First-principles data

YCu$_{2}$Al intermetallic (space group R$\bar{3}$m) / DFT (r2SCAN) / width of hyperbolic range 0.00 eV / mean interband ε2 from 800 to 2500 nm 37